Simulation summary

Task: estimate the r2SCAN meta-GGA result for CaLaCuAu (space group F-43m).
Answer: computed band gap with SOC 0.00 eV